TiO2 in the rutile structure with Ge occupying 1 of the Ti sites in 8 formula units, epitaxial (110) film, +2% in-plane biaxial strain, C2/m symmetry
functional: r2SCAN+rVV10
remark: not checked against measurements; for one orientation of the dopants
effective coordination number of Ge: 5.9
largest displacement of Ge from its ideal site: 0.00 Å
largest displacement of O from its ideal site: 0.06 Å

Ge-substituted Pbca ZrO2 (antipolar orthorhombic), Ge/(all cations) = 6.25%, epitaxially strained to the (111) plane of the polar phase at -3% biaxial strain, in its own lowest-energy orientation, single Zr30Ge2O64 SQS
functional: r2SCAN+rVV10
effective coordination number of Ge: 5.8
mean bond length of Ge: 1.930 Å
effective coordination number of Zr: 6.7
mean bond length of Zr: 2.128 Å
effective coordination number of O: 3.3
mean bond length of O: 2.109 Å

superlattice of alternating rutile TiO2 and GeO2 layers in the (100) orientation, 2 and 1 cation planes in turn, stress-free, space group Pnnm
functional: r2SCAN+rVV10
remark: not checked against measurements
effective coordination number of Ge: 6
largest displacement of Ge from its ideal site: 0.00 Å
largest displacement of O from its ideal site: 0.07 Å

Ge-substituted Pbca Hf0.5Zr0.5O2 (antipolar orthorhombic), Ge/(all cations) = 6.25%, epitaxially strained to the (111) plane of the polar phase at +1% biaxial strain, in its own lowest-energy orientation, single Hf15Zr15Ge2O64 SQS
functional: r2SCAN+rVV10
effective coordination number of Ge: 5.2
mean bond length of Ge: 1.920 Å
effective coordination number of Hf: 6.7
mean bond length of Hf: 2.142 Å
effective coordination number of Zr: 6.8
mean bond length of Zr: 2.156 Å

(La,Ge):Hf0.5Zr0.5O2, tetragonal P42/nmc, 12.5% La plus 6.25% Ge cation-site substitution with compensating vacancies on 3.12% of O sites, zero stress, one Hf13Zr13La4Ge2O62 special quasirandom structure (SQS)
functional: r2SCAN+rVV10
remark: the tetragonal cell is distorted, and is tetragonal only on average
effective coordination number of Ge: 4.3
mean bond length of Ge: 1.816 Å
effective coordination number of O: 3.0
mean bond length of O: 2.112 Å